Calculations on an In atom (bonded to 6 O; 3.86 Å from the defect) at an O vacancy (charge 0; the missing O was bonded to 1 In, 1 Ga and 2 Zn; nearest metals Ga at 1.5 Å, Zn at 1.8 Å, In at 2.3 Å, Zn at 2.6 Å and Ga at 3.4 Å) in amorphous InGaZnO4 (cooled at 270 K/ps) with DFT (r2SCAN) (remark: not checked against measurements; a learned potential made the glass; the structure isn't a minimum in HSE06; includes a lasting rearrangement of the glass; with the core hole its sign may differ) yield a ΔE<sub>B</sub>(In 1s, initial state) with respect to the pristine-film In average of 0.45 eV and an initial-state In 1s core-level shift (CLS) from the same atom's binding energy in the pristine structure of 0.58 eV.